At the RPBE//rev-vdW-DF2 level, scission of a ring bond in cyclo[C(CH₂C)CHCHCHCH]*, yielding CHCHCHCHCCH₂C*, on Ir(100) (remark: not checked against measurements) shows a ΔE_rxn (species adsorbed separately) of 0.51 eV.
According to r2SCAN+rVV10//rev-vdW-DF2, the elementary step Si₂H₆* → SiH₃SiH₂* + H* on NiSi(111) (Ni/Si termination, PF₃ precoverage 2.6 nm⁻²) (in-plane cell area 1.16 nm²) (remark: not checked against measurements) has a ΔE_rxn (species adsorbed separately) of -1.53 eV.
According to r2SCAN+rVV10//rev-vdW-DF2, the reaction NH* + O* → OH* + N* on Al-terminated D023-ZrAl3(110) (remark: not checked against measurements) has a ΔE_rxn (species adsorbed separately) of 0.69 eV.
According to rev-vdW-DF2 on r2SCAN+rVV10 geometries, the reaction Al-O + H2 → Al-H + H-O of one molecule with one Al-O bond in amorphous Al₂SiO₅ network (bond selected as typical, Al–O distance 1.74 Å, first shell of 4 O for the attacked Al and 3 Al for the leaving O, Al–O–Al angles involving the bond 100°, 129°) (remark: the same calculation in r2SCAN+rVV10 missed its lab check on reaction energies; a learned potential made the glass; other bonds change too; the search is unsure in glasses with a metal; the attacked bond doesn't fully break) has a net reaction energy E_rxn (reference: molecule in vacuum and empty glass matrix, negative values favorable) of 2.20 eV.
According to RPBE//r2SCAN+rVV10, the reaction TiCl4 → TiCl3* + Cl* (dissociative adsorption) on bare Nb(110) facet (A = 1.23 nm² per surface cell) (remark: not checked against measurements; a structure isn't fully relaxed; its electronic state is in doubt) has a reaction energy relative to the separated reactants of -2.01 eV.
At the r2SCAN+rVV10 level, the reaction Mg-O + HF → Mg-F + H-O of one molecule with one Mg-O bond in amorphous CaMgSi₂O₆ network (at one 1.91 Å bond picked for a low product, with the attacked Mg bonded to 5 O, and the leaving O to 1 Si, 1 Mg and 1 Ca at angles of 98° and 123° to the bond) (remark: this method missed its lab check on reaction energies; a learned potential made the glass; other bonds change too; the search is unsure in glasses with a metal; the molecule falls apart with no barrier; the attacked bond doesn't fully break) shows a net reaction energy E_rxn (reference: molecule in vacuum and empty glass matrix, negative values favorable) of -1.90 eV.
According to rev-vdW-DF2, the reaction CH3CH2OH* → CH3CHOH* + H* on Ru(0001) precovered with 2.9 CH2CHCH2 per nm² (1.02 nm² cell) (remark: not checked against measurements) has a ΔE_rxn (species adsorbed separately) of -0.21 eV.
At the r2SCAN+rVV10//rev-vdW-DF2 level, the reaction Cu(hfac)(cod)* → Cu(CF3C(O)CC(CF3)O)(cod)* + H* on Al/Cu-terminated η2-CuAl(001) (axes b < c < a) (cod: 1,5-cyclooctadiene, hfac: hexafluoroacetylacetonate) (remark: this method puts whole depositions too far uphill; an adsorbed state has a lower form, perhaps behind a barrier) shows a ΔE_rxn (species adsorbed separately) of 0.95 eV.
According to HSE06-D3(BJ)//r2SCAN+rVV10, the reaction CBr4(g) → CBr3* + Br* (dissociative adsorption; CBr3 goes to the P atom and Br to the In atom) at two top atoms that face each other across a trough (bare In and bare P) on clean InP(110) (1.47 nm² cell) (remark: not checked against measurements; other bonds change too) has a reaction energy relative to the separated reactants of -2.23 eV.
According to rev-vdW-DF2//r2SCAN+rVV10, the reaction AsH3(g) → AsH2* + H* (dissociative adsorption) at the two atoms of one dimer (bare As and bare As) on clean AlAs(001) c(4×4)β (middle dimer of its block, 1.28 nm² cell) (remark: not checked against measurements; other bonds change too) has a reaction energy relative to the separated reactants of 0.91 eV.
At the RPBE//r2SCAN+rVV10 level, the etch step (*Ge)GeI3 + I(g) → *Ge• + GeI4(g) (I• breaking the last Ge-Ge back bond; once the site has reacted with 2 HI) on H-terminated Ge(111) with one H per top-layer Ge atom (surface area of 1.25 nm² per cell) (remark: not checked against measurements; its electronic state is in doubt; without the halogen atom's spin-orbit coupling) shows a reaction energy at infinite separation of both reactants and products of -2.15 eV.
According to ωB97M-V//r2SCAN+rVV10, the reaction O-H* + (O)2Al(OiPr)* → (O)3Al* + iPrOH (later ligand exchange; following O-H* + AlMe2(OiPr) → O-AlMe(OiPr)* + CH4 and then O-H* + O-AlMe(OiPr)* → (O)2Al(OiPr)* + CH4; the grafted Al is bonded to two O and one OH of the surface) on hydroxyl-terminated α-Al₂O₃(0001), 15.3 bridging OH per nm² (A = 1.37 nm² per surface cell) (remark: not checked against measurements) has an overall reaction energy, products separated of 1.89 eV, a pre-desorption reaction energy (to adsorbed products) of 0.40 eV and a desorption energy of the volatile product of 1.49 eV.